DFT results

Q: What does r²SCAN+rVV10 give for ThBeSi (P-6m2)?
A: The E_f is -0.7 eV atom⁻¹.

Task: estimate the r²SCAN+rVV10 result for Br1 Ga1 Y1 (P-3m1).
Answer: E_f -1.4 eV atom⁻¹

Q: What does r²SCAN+D4 give for Cl6 Cu1 Nb1 (R3)?
A: The E_f is -1.3 eV atom⁻¹.

Q: What does PBEsol give for Al1 B2 Co2 (Cmmm)?
A: The E_f is -0.4 eV atom⁻¹.

Q: What does r²SCAN+rVV10 give for KAg2PS4 (I-42m)?
A: The E_f is -0.6 eV atom⁻¹.

Task: estimate the r²SCAN result for Pt3 Ti1 (I4/mmm).
Answer: E_f -0.9 eV atom⁻¹

Q: What does r²SCAN give for Be1 Ni1 Ta4 (P4/mcc)?
A: The E_f is -0.2 eV atom⁻¹.

Q: What does r²SCAN+rVV10 give for cinnabar-type HgSe?
A: The E_f is -0.3 eV atom⁻¹.
In experiments on HgSe (F-43m), the formation enthalpy is -10.4 kcal/mol (298 K).